Task: estimate the r²SCAN+rVV10 result for a niobium-for-tantalum substitution in ScGe2TaO8 (space group I-4, no. 82) (1 in 4) (remark: doubtful: it includes the strain energy of another functional's geometry).
Answer: ΔE_sub 0.8 eV

Q: What does r²SCAN give for a rhenium-for-molybdenum substitution (site 2 of 3) in NbVMo6 (space group P4/mmm, no. 123) (1 in 24)?
A: The ΔE_sub is -0.3 eV.

Task: estimate the HSE result for a tin-for-titanium substitution (next to 5 C and 1 N) in TiNbCN (space group C2/m, no. 12) (1 in 12) (remark: doubtful: it includes the strain energy of another functional's geometry).
Answer: ΔE_sub 6.9 eV

Q: What does GGA-PBEsol give for a scandium-for-titanium substitution in TiIr2Ga (space group P4/mmm, no. 123) (1 in 8)?
A: The ΔE_sub is -0.6 eV.

Q: What does GGA-PBEsol give for a bismuth-for-tellurium substitution (site 3 of 6) in MgHg2Te3 (space group P3m1, no. 156) (1 in 18)?
A: The ΔE_sub is 1.4 eV.

Q: What does HSE give for an indium-for-gallium substitution (site 1 of 3) in Ga3Al3AsSb5 (space group Pm, no. 6) (1 in 6) (remark: doubtful: it includes the strain energy of another functional's geometry)?
A: The ΔE_sub is 0.1 eV.

Q: What does r²SCAN+SOC give for a lutetium-for-titanium substitution (11-fold site) in Ti2Sn (space group P6_3/mmc, no. 194) (1 in 24) (remark: doubtful: it includes the strain energy of another functional's geometry)?
A: The ΔE_sub is 0.5 eV.

Task: estimate the r²SCAN result for a phosphorus-for-silicon substitution (site 1 of 4) in TiSi4TaC6 (space group P3m1, no. 156) (1 in 16).
Answer: ΔE_sub 0.8 eV